DFT-r2SCAN run on tetragonal Cu2MgY2 (P4/mbm), (210) slab finished: surface energy γ = 1.23 J m⁻²
DFT-r2SCAN run on tetragonal Y2SbO2 (I4/mmm), (102) slab finished: workfunction = 3.79 eV
DFT-r2SCAN run on rhombohedral Ca5O4S (R-3m) finished: average volume per atom = 15.4 Å3/atom
DFT-r2SCAN run on monoclinic MgLaKTeO6 (Pc) finished: net magnetization = 0.00 Bohr magnetons per atom
HSEsol run on trigonal CdAg16Ca7Te16 (P-3m1) finished: formation energy per atom = -0.75 eV atom⁻¹
r2SCAN+U+rVV10 run on Ni3(Se2O7)(SeO4)2 (C2/m) finished: formation energy per atom = -0.87 eV atom⁻¹
DFT-HSE06 run on orthorhombic CuBi2LaO4Br2 (C222) finished: formation energy per atom = -1.64 eV atom⁻¹
DFT-r2SCAN run on Ca2ThMoO4(PO4)2 (I41/amd) finished: calculated band-gap energy = 4.39 eV
DFT-r2SCAN run on trigonal BeB2C2 (P-3m1) finished: formation energy per atom = 0.04 eV atom⁻¹
DFT-r2SCAN run on hexagonal BiNi4Sb3 (P-6m2) finished: modulus of rigidity = 54 GPa, Young's modulus = 140 GPa
DFT-r2SCAN run on orthorhombic Tl5Pd19 (Pmmm) finished: modulus of rigidity = 39 GPa, Young's modulus = 107 GPa
DFT-r2SCAN run on rhombohedral erbium oxide fluoride (R-3m) finished: modulus of rigidity = 76 GPa, Young's modulus = 196 GPa
DFT-r2SCAN run on triclinic PdCd7Hg8O16 (P-1), (010) slab (remark: perhaps lowered by a distortion) finished: surface energy γ = 0.73 J m⁻²
r2SCAN+rVV10 run on monoclinic Ni3CuTe4 (C2/m) finished: modulus of rigidity = 32 GPa, Young's modulus = 87 GPa
DFT-HSE06 run on monoclinic InScCu2O4 (P2/m) finished: calculated minimum direct band gap = 2.87 eV, calculated SOC-corrected band gap = 2.72 eV, theoretical density = 5.48 g/cm^3, formation energy ΔEcp relative to the most competing phases = 19 meV/atom
DFT-r2SCAN run on tetragonal MnTaSi4 (P4/mmm) finished: average volume per atom = 13.2 Å3/atom